With r²SCAN, initial state alone, we obtain for chalcopyrite BeSiAs2 (element: Si) an average Si 2p3/2 binding energy in the initial-state approximation of 99.83 eV and an initial-state ΔEB of Si 2p3/2 (max − min over sites) of 0.00 eV.